Crystal; Symmetry; Case; Functional; Remark; Result
Li2CdSiSe4; I-4; -; r2SCAN meta-GGA; without LO-TO splitting; highest Γ-point phonon frequency 411 cm-1
Ca2SrSn2O7; I4/mmm; -; DFT (PBEsol); -; enthalpy of formation -2.36 eV atom⁻¹
PtAg5; Cmmm; -; vdW-DF-cx; -; cell volume per atom 16.6 A^3/atom
TiBiS2; P-6m2; +3.6% shear, axes [11-20] and [0001]; r2SCAN meta-GGA; doubtful; mean carrier speed at the Fermi energy 7.132 10⁵ m/s
LaPd5Sn2; I4/mmm; -; LAK; doubtful: it includes the strain energy of another functional's geometry; enthalpy of formation -0.43 eV atom⁻¹
InCu; P63/mmc; at 10 GPa; PET-MAD-S 1.6 (machine-learned potential); -; lowest Γ-point phonon frequency excluding acoustic modes (imaginary reported as negative) 123.9 cm-1
SrGeN2; I-42d; -; G0W0+BSE; -; RI at 589 nm (incl. excitons) 2.427
Cd2Hg4STe5; P3m1; -; DFT (PBEsol); without LO-TO splitting; highest Γ-point phonon frequency 261 cm-1